Calculated properties

SevenNet-l3i5 (machine-learned potential) gives AgLaCoAl2 [P4/mmm, No. 123] a second-order elastic constant C44 of 8.08 GPa and a Poisson's ratio (Voigt–Reuss–Hill average) of 0.354. PET-OMat-S (machine-learned potential) predicts that PbGeSi3 [R3m] has a second-order elastic constant C44 of 28.28 GPa, a Poisson's ratio (Voigt–Reuss–Hill average) of 0.263, a longitudinal wave velocity of the polycrystalline aggregate of 4.530 km/s, a v_t (polycrystal) of 2.570 km/s and a Debye temperature from elastic wave velocities of 291.4 K. SevenNet-l3i5 (machine-learned potential) gives Nb4SiC2Sb [P-6m2, No. 187] a second-order elastic constant C44 of 67.76 GPa, a Poisson's ratio (Voigt–Reuss–Hill average) of 0.337, a longitudinal wave velocity of the polycrystalline aggregate of 5.777 km/s, a v_t (polycrystal) of 2.863 km/s and a Debye temperature from elastic wave velocities of 386.1 K. MACE-MPA-0 (machine-learned potential) predicts that Be2Hg2ZnS5 [I-4m2, No. 119] has a second-order elastic constant C44 of 36.19 GPa, a Poisson's ratio (Voigt–Reuss–Hill average) of 0.310, a longitudinal wave velocity of the polycrystalline aggregate of 4.424 km/s, a v_t (polycrystal) of 2.322 km/s and a Debye temperature from elastic wave velocities of 285.0 K. PET-MAD-S 1.6 (machine-learned potential) predicts that NaBa2TlI6 [R3, No. 146] has a second-order elastic constant C44 of 4.44 GPa, a Poisson's ratio (Voigt–Reuss–Hill average) of 0.417, a longitudinal wave velocity of the polycrystalline aggregate of 1.961 km/s, a v_t (polycrystal) of 0.738 km/s and a Debye temperature from elastic wave velocities of 68.28 K. EAM (force field) gives Ta4MoPd [P4/mmm] a second-order elastic constant C44 of 88.66 GPa, a Poisson's ratio (Voigt–Reuss–Hill average) of 0.345, a longitudinal wave velocity of the polycrystalline aggregate of 4.402 km/s, a v_t (polycrystal) of 2.142 km/s and a Debye temperature from elastic wave velocities of 276.3 K. GGA-PBEsol predicts that PtGaSi [F-43m, No. 216] has a second-order elastic constant C44 of 29.22 GPa, a direction-averaged Drude plasma frequency of 7.099 eV, a product of resistivity and electron mean free path, averaged over directions of 9.995 10⁻¹⁶ Ω m², a Poisson's ratio (Voigt–Reuss–Hill average) of 0.424, a longitudinal wave velocity of the polycrystalline aggregate of 4.278 km/s and a v_t (polycrystal) of 1.556 km/s. MACE-MPA-0 (machine-learned potential) predicts that AuCuGa2O4 [P-6m2, No. 187] has a second-order elastic constant C44 of 25.50 GPa, a Poisson's ratio (Voigt–Reuss–Hill average) of 0.339, a longitudinal wave velocity of the polycrystalline aggregate of 4.854 km/s, a v_t (polycrystal) of 2.394 km/s and a Debye temperature from elastic wave velocities of 348.8 K. MACE-MPA-0 (machine-learned potential) predicts that RhIr2Mg3 [P4/mmm, No. 123] has a second-order elastic constant C44 of 82.28 GPa, a Poisson's ratio (Voigt–Reuss–Hill average) of 0.293, a longitudinal wave velocity of the polycrystalline aggregate of 4.599 km/s, a v_t (polycrystal) of 2.490 km/s and a Debye temperature from elastic wave velocities of 332.8 K. SevenNet-l3i5 (machine-learned potential) predicts that Mg2IrAl3 [R-3m] has a second-order elastic constant C44 of 46.65 GPa, a Poisson's ratio (Voigt–Reuss–Hill average) of 0.338, a longitudinal wave velocity of the polycrystalline aggregate of 5.335 km/s, a v_t (polycrystal) of 2.640 km/s and a Debye temperature from elastic wave velocities of 344.4 K. PET-OMat-S (machine-learned potential) predicts that TaRhNi [P63/mmc] has a second-order elastic constant C44 of 52.84 GPa, a Poisson's ratio (Voigt–Reuss–Hill average) of 0.371, a longitudinal wave velocity of the polycrystalline aggregate of 4.968 km/s, a v_t (polycrystal) of 2.247 km/s and a Debye temperature from elastic wave velocities of 311.9 K. PET-OMAD-S (machine-learned potential) gives Sr4PbS5 [I4/mmm, No. 139] a second-order elastic constant C44 of 20.87 GPa, a Poisson's ratio (Voigt–Reuss–Hill average) of 0.255, a longitudinal wave velocity of the polycrystalline aggregate of 4.535 km/s, a v_t (polycrystal) of 2.601 km/s and a Debye temperature from elastic wave velocities of 288.7 K. PET-OMAD-S (machine-learned potential) predicts that GaAlPSb [P-4m2, No. 115] has a second-order elastic constant C44 of 43.02 GPa, a Poisson's ratio (Voigt–Reuss–Hill average) of 0.273, a Vickers hardness (empirical model) of 5.097 GPa, a longitudinal wave velocity of the polycrystalline aggregate of 5.031 km/s, a v_t (polycrystal) of 2.810 km/s and a Debye temperature from elastic wave velocities of 321.9 K. PET-OMat-S (machine-learned potential) predicts that PbAl2S4 [I422, No. 97] has a second-order elastic constant C44 of 12.42 GPa, a Poisson's ratio (Voigt–Reuss–Hill average) of 0.312, a longitudinal wave velocity of the polycrystalline aggregate of 3.889 km/s, a v_t (polycrystal) of 2.031 km/s and a Debye temperature from elastic wave velocities of 235.4 K. MACE-MPA-0 (machine-learned potential) gives AlHfPd2 [P4/mmm, No. 123] a second-order elastic constant C44 of 60.89 GPa and a Poisson's ratio (Voigt–Reuss–Hill average) of 0.368. PET-OMat-S (machine-learned potential) predicts that ScZr2N3 [P-3m1] has a second-order elastic constant C44 of 158.5 GPa, a Poisson's ratio (Voigt–Reuss–Hill average) of 0.229, a longitudinal wave velocity of the polycrystalline aggregate of 8.158 km/s, a v_t (polycrystal) of 4.838 km/s and a Debye temperature from elastic wave velocities of 698.3 K.